First-principles data

At the HSE06 level, LaMnSi in P4/nmm (on the lattice of LaMnGe) shows a magnetic moment per atom of 1.3 μB per atom. In the lab, unstrained LaMnSi (PbFCl type, P4/nmm) shows a saturation moment per atom of 0.08 μB. At the PBEsol level, tetragonal GdTeCl in P4/nmm shows a magnetic moment per atom of 2.3 μB per atom.